cubic La2O3 (space group Ia-3), Nb substituting for La (site 1 of 2), 1 in 16; r2SCAN (remark: doubtful: the moment doesn't fit the electron count, so bands are partly filled on this k-mesh); calculated widest gap near the Fermi level 3.185 eV; calculated gap between filled and empty levels 0.000 eV; vs lab value: La2O3 (C-form, Ia-3): optical gap = 5.6 eV (film, onset of strong absorption, UV absorption edge)
(010) orthorhombic In5Al surface (space group No. 65), 13.2 Å thick; PBEsol; surface energy 0.50 J/m2